compound	symmetry	system	theory	remark	result
Br-terminated Si(100)-(2×1) (one Br per dimer atom)	-	Al atom (in CH3AlCl; bonded to C and Cl, and to Br of the surface) of reacted AlMe2Cl (split into CH3AlBrCl (with Br from the slab, with no bond to the surface) and CH3 (on Si)), at a coverage of 0.85/nm²	r2SCAN on r2SCAN+rVV10 geometries	other products may be lower	Bader charge of Al (ground state) 2.28 e; Bader charge of Al (with the core hole, counting its charge) 2.23 e; adsorbate's gain of Bader electrons with the core hole (which overstates the charge transfer) 0.54
amorphous In-Zn oxide (In:Zn = 1:2)	-	In atom (bonded to 5 O at 2.10 to 2.24 Å), defect-free, quenched sample 6	LAK on r2SCAN geometries	such values missed their lab check, which had only other elements; a learned potential made the glass	quadrupole coupling C_Q of ¹¹⁵In 156 MHz
methyl-terminated OSG (SiCOH) with Me/Si = 1.0 (Si$_{22}$C$_{22}$O$_{33}$H$_{66}$ cell)	-	one Kr atom, bottleneck geometry for a single cell: centre to nearest atom of the empty glass 1.68 Å, shortest guest–glass separation Kr···H 2.78 Å	transition-state theory on r2SCAN+rVV10	not checked against measurements; the glass is a bond-switching model; what the saddle joins is unconfirmed; the top is approximate, as no saddle converged; uncertain by an order of magnitude or more; a real film may be far more permeable	log10 of the permeability in mol/(m s Pa) (that cell's, dilute gas, 25 °C) -19.7; log10 of the permeability in mol/(m s Pa) (that cell's, dilute gas, 200 °C) -17.6; log10 of the permeability in mol/(m s Pa) (that cell's, dilute gas, 400 °C) -16.5
reaction Ru(EtCp)2* + O* → Ru(EtCp)* + cyclo[C(CH2CH3)(O)CHCHCHCH]* on Ru(0001) precovered with 7.5 O per nm²	-	A = 1.59 nm²	harmonic transition-state theory on RPBE//rev-vdW-DF2	the path may rise further; only an estimate, as no saddle converged; may be too fast, as any rise to the separated fragments isn't counted	log10 of the forward rate constant in s⁻¹ (200 °C, per site at unit coverages) -7.0; log10 of the forward rate constant in s⁻¹ (300 °C, per site at unit coverages) -3.5; log10 of the forward rate constant in s⁻¹ (400 °C, per site at unit coverages) -1.1
a 3-atom Mg cluster on θ-TaN(0001), with a full layer of NH in the places of the next N	-	lowest flat-lying form	DFT-PBEsol	an idealized termination	shortest Mg-Mg distance within the cluster 2.95 Å; shortest distance to a surface N atom 2.05 Å; net Bader charge on the cluster 3.52 e; net Hirshfeld spin moment on the cluster 0.0 μB; adhesion energy against the free cluster frozen in this shape (positive if bound) 4.31 eV
4H-SiC (P63mc) with Tl on 6.25% of the Si sites (3.0×10²¹ cm⁻³)	-	periodic array of neutral dopants, site beside 4 C (hexagonal), at the undoped r2SCAN lattice, site symmetry 3m, no spin-orbit coupling	LAK on r2SCAN geometries	not checked against measurements; another form is close in energy, and other methods may prefer it; its carriers are neither clearly free nor bound; the conduction band edge is ill-defined	shift on doping of the lowest level into which the conduction band edge splits (minority spin) -0.095 eV; spectral weight of the lowest level into which the conduction band edge splits (minority spin) 21 %; shift on doping of the second-lowest level into which the conduction band edge splits (minority spin) 0.142 eV; spectral weight of the second-lowest level into which the conduction band edge splits (minority spin) 25 %; shift on doping of the third-lowest level into which the conduction band edge splits (minority spin) 0.548 eV; spectral weight of the third-lowest level into which the conduction band edge splits (minority spin) 32 %
Cu	Fm-3m	freestanding 1.14 nm thick membrane with (110) surface orientation, made, 9 atomic layers thick, top surface covered by an ordered fluorine overlayer at 5.5 atoms nm⁻², T = 300 K, current ∥ [1-10], from atomic-sphere projections	DFT (r2SCAN)	-	share of the ballistic conductance (on the adsorbed F) 1.6 %; share of the ballistic conductance (layer 1 from the top) 11.3 %; share of the ballistic conductance (layer 2 from the top) 9.6 %; share of the ballistic conductance (layer 3 from the top) 11.2 %; share of the ballistic conductance (layer 4 from the top) 10.7 %; share of the ballistic conductance (layer 5 from the top) 11.5 %
niobium-doped c-SrTiO$_3$ (Pm-3m) (Nb on 12.5% of Ti sites, 2.1×10²¹ Nb atoms per cm³)	-	periodic neutral impurities, r2SCAN lattice of the undoped host, spin-orbit coupling neglected	DFT (r2SCAN)	not checked against measurements; forms that distort the whole host were lower	mean energy of the Nb d level in the conduction band (above the valence band edge) 4.96 eV; bottom of the Nb d level in the conduction band (above the valence band edge) 4.71 eV; top of the Nb d level in the conduction band (above the valence band edge) 5.27 eV; filling of the Nb d level in the conduction band 0.0 %; share on Nb of the Nb d level in the conduction band 31 %
unpassivated (0001) face of hexagonal La$_2$O$_3$	-	ordered monolayer of the sulfonic acid C4H10O3S (R-SO3H → RSO3* + H*, R = butyl, H* on a surface anion), 2-molecule cell, 2.99 molecules/nm²	rev-vdW-DF2	this kind of calculation missed its lab check; includes a rearrangement of the surface	monolayer thickness (from the uncoated surface's top atom to the molecules', not counting H) 4.9 Å
amorphous In-Zn-O with In:Zn = 1:1	-	O atom (bonded to 3 In and 1 Zn; 3.50 Å from the defect) at an O vacancy holding one H (charge +1; as H on metal; the missing O was bonded to 3 In and 1 Zn; nearest metals Zn at 1.8 Å, In at 2.2 Å, In at 2.3 Å, In at 2.8 Å and In at 2.9 Å)	DFT (r2SCAN)	not checked against measurements; a learned potential made the glass; without the cell's charged background, about 0.2 eV higher per unit of positive charge; with the core hole its sign may differ	initial-state O 1s binding-energy shift (relative to its element's mean in the defect-free film) 0.14 eV; initial-state O 1s binding-energy shift (relative to the same atom without the defect) -0.06 eV
rhombohedral Bi$_2$Se$_3$	-	Sb substituting for Bi (Sb$_{\mathrm{Bi}}$), chemical potentials referenced to the elemental phases	hybrid DFT (HSE06)	not checked against measurements	formation energy with Fermi level in mid gap 0.34 eV; most stable charge with Fermi level in mid gap 0.00 e; formation energy with Fermi level at valence band top (charge 0) 0.34 eV
amorphous InGaZnO$_4$ surface carrying 6.9 × 10¹⁴ OH/cm²	-	band of the O-H stretch of weakly hydrogen-bonded OH bonded to Ga (one mode per cell) at the reacting site before the step O-H* + Si(OEt)4 → O-Si(OEt)3* + EtOH, simulation cell of 1.2 nm²	r2SCAN+rVV10	one small patch, and a learned potential made the glass	mean length of the stretching bonds 0.969 Å; Cartesian force constant between the bond's two atoms (along the bond) 47.1 eV/Å²; hydrogen-bond length from H to O 2.21 Å
reaction of H$_3$PO$_4$ with Si(OH)$_3$–OSi(OH)$_3$ (model compound for SiO$_2$) that cleaves the Si–O linkage in aqueous solution	-	2 extra explicit H2O, [etchant] = 1 M, associative pathway	PBE0-D3(BJ)/SMD//B3LYP-D4	this method missed its lab check	Gibbs energy of the reactant complex relative to the separated reactants (25 °C) -7.1 kJ/mol; Gibbs energy of the first transition state relative to the separated reactants (Si-O forms, 25 °C) 40.8 kJ/mol; Gibbs energy of the first intermediate relative to the separated reactants (adduct, 25 °C) 36.5 kJ/mol; Gibbs energy of the second transition state relative to the separated reactants (H transfer, 25 °C) 59.4 kJ/mol; Gibbs energy of the second intermediate relative to the separated reactants (adduct, 25 °C) 52.5 kJ/mol; Gibbs energy of the third transition state relative to the separated reactants (Si-O breaks, 25 °C) 72.8 kJ/mol
MgO	Fm-3m	Li substituting for Mg adjacent to Al substituting for Mg (Li$_{\mathrm{Mg}}$–Al$_{\mathrm{Mg}}$), charge 0, atom: Al with 6 O at 1.93 to 2.02 Å, part of the defect	PBEsol ΔSCF on r2SCAN geometries	such values missed their lab check, which had only other elements	core-level Al 2p binding-energy shift (relative to Al on Mg's site at charge +1) -0.42 eV
the (101)[010] symmetric tilt grain boundary in C11b MoSi2	-	pulled along its normal at 0 K with the lateral lattice held, 30-site bicrystal 3.2 Å across at its narrowest with boundaries 15 Å apart, 450 eV cutoff	DFT-PBEsol	not checked against measurements; usually a few % past an instability	ideal tensile strength (the highest normal stress) 39.0 GPa
(Mg, W)-codoped t-Hf$_{0.5}$Zr$_{0.5}$O$_2$ (P42/nmc) with dopants on 6.25% and 6.25% of cation sites, respectively	-	no applied stress, one SQS realization with cell contents Hf$_{14}$Zr$_{14}$Mg$_2$W$_2$O$_{64}$	DFT (r2SCAN)	the same calculation in r2SCAN+rVV10 missed its lab check; the tetragonal cell is distorted, and is tetragonal only on average	mean static permittivity (at fixed strain) 47.7; lowest principal static permittivity (at fixed strain) 19.3; middle principal static permittivity (at fixed strain) 50.2; highest principal static permittivity (at fixed strain) 73.7